Crystal & Space group & System & Method & Remark & Surface formation energy [J/m^2] \\
\hline
trigonal AlGaN$_2$ (11$\bar{2}$0) & P3m1 & d$_{slab}$ = 6.3 Å & DFT (LDA) & doubtful: it includes the strain energy of another functional's geometry & 2.31 \\